Ru (0001), bare, reaction Cu(dmap)2 → C10H23CuN2O2* + H* (by C-H scission; Cu(dmap)2 = bis(1-dimethylamino-2-propoxo)copper), simulation cell cross-section 1.57 nm²
functional: rev-vdW-DF2//r2SCAN+rVV10
remark: r2SCAN+rVV10 missed its lab check on barriers; other bonds change too; the adsorbed molecule has a nearly broken bond
surface reaction barrier starting from the adsorbed state: 0.74 eV

clean NiAl(110), reaction MoCl5 → MoCl4* + Cl* at a full inhibitor layer of butanethiol (bound by BuSH → C4H9S* + ½ H2; 6.5 per nm²), 0.92 nm² slab cell, gas phase at 10 Pa
functional: transition-state theory on optB88-vdW//r2SCAN+rVV10
remark: not checked against measurements; a higher saddle may lie on the way; a surface atom is drawn up, over an unknown barrier; an unconfirmed saddle; the adsorbed precursor is ionized, so this holds only at about one per cell; the inhibitors move aside, over an unknown barrier; with estimated vibrations
log10[k(400 °C)/s⁻¹] for the adsorbed precursor state reacting: -0.1

amorphous HfO2 with 6.7 OH per nm², tetrakis(dimethylamido)hafnium adsorbed on a full inhibitor layer of benzoic acid (bound by PhCOOH + OH* → C7H5O2* + H2O; 5.0 per nm²), 1.19 nm² cell, gas at 10 Pa
functional: transition-state theory on rev-vdW-DF2//r2SCAN+rVV10
remark: not checked against measurements; one patch of a glass that a learned potential made; with estimated vibrations
log10 of the equilibrium fractional coverage by the intact molecule at 250 °C, ignoring reactions: -9.8

α-cristobalite SiO2(101) with 4.9 NH2 per nm², reaction N-H* + HfCp(NMe2)3 → N-Hf(C5H5)(NMe2)2* + HNMe2 (HfCp(NMe2)3 = (cyclopentadienyl)tris(dimethylamido)hafnium), 1.63 nm² cell
functional: r2SCAN+rVV10
remark: not checked against measurements; the slab has a lower form; the surface is metastable, as it has a lower form
reaction energy from the separated reactants to the adsorbed products: -0.90 eV
reaction energy between isolated reactants and isolated products: -0.64 eV
ΔE_rxn (separated reactants → separated products, surface annealed): -0.74 eV
energy cost of desorbing the volatile by-product: 0.26 eV

TiN(111), with a full layer of O in the places of the next N, and H on one O in three, carrying the product of O-H* + Mo(MeCp)(CO)2(NO) → O-Mo(CO)2(NO)* + MeCpH, H2 adsorbed, 0.93 nm² slab cell, gas phase at 10 Pa
functional: transition-state theory on r2SCAN+rVV10
remark: not checked against measurements
log10 of the equilibrium fractional coverage by the intact molecule at 250 °C, ignoring reactions: -7.6

amorphous Si3N4 with 4.3 NH2 and 4.3 NH per nm², carrying the product of RuCpEt(CO)2 → RuC9H10O2* (with new covalent bonds), H2 adsorbed, simulation cell cross-section 1.16 nm²
functional: transition-state theory on ωB97M-V//r2SCAN+rVV10
remark: not checked against measurements; one patch of a glass that a learned potential made; the reference surface relaxed to a lower form; the slab has a lower form
decadic logarithm of the molecular desorption rate constant in s⁻¹ at 150 °C: 12.7
decadic logarithm of the molecular desorption rate constant in s⁻¹ at 250 °C: 12.8
decadic logarithm of the molecular desorption rate constant in s⁻¹ at 350 °C: 12.8
decadic logarithm of the molecular desorption rate constant in s⁻¹ at 450 °C: 12.8

W (110), bare, reaction Y(MeCp)3 → C18H20Y* + H* (by C-H scission; Y(MeCp)3 = tris(methylcyclopentadienyl)yttrium) at a full inhibitor layer of (dimethylamino)trimethylsilane (bound by SiMe3(NMe2) → SiC5H14N* + ½ H2; 2.0 per nm²), 1.48 nm² slab cell, gas phase at 10 Pa
functional: transition-state theory on rev-vdW-DF2//r2SCAN+rVV10
remark: not checked against measurements; the inhibitors move aside, over an unknown barrier; with estimated vibrations
Arrhenius activation energy for reaction from the adsorbed state (250 °C): 1.36 eV
log10[k(250 °C)/s⁻¹] for the adsorbed precursor state reacting: 0.0
log kb (base 10, backward reaction, s⁻¹) at 250 °C: 6.4
base-10 logarithm of the reactive sticking coefficient, 250 °C: -11.7

wz-CoO(0001) with 5.7 bridging OH nm⁻², as a model of the native oxide on cobalt, reaction Ru(EtCp)2 → C14H17Ru* + H* (by C-H scission, and then H2O leaves to the gas; Ru(EtCp)2 = bis(ethylcyclopentadienyl)ruthenium) at a full inhibitor layer of (dimethylamino)trimethylsilane (bound by SiMe3(NMe2) + H* → SiC3H9* + C2H7N; 2.8 per nm²), 1.40 nm² slab cell, gas phase at 10 Pa
functional: transition-state theory on optB88-vdW//r2SCAN+rVV10
remark: not checked against measurements; from a constrained structure, not a true saddle; the highest top is that of the by-product's leaving; the true top may be higher; this method nearly closes the oxide's gap; with estimated vibrations
Arrhenius activation energy for reaction from the adsorbed state (250 °C): 2.82 eV
log10[k(250 °C)/s⁻¹] for the adsorbed precursor state reacting: -14.0
base-10 logarithm of the reactive sticking coefficient, 250 °C: -25.5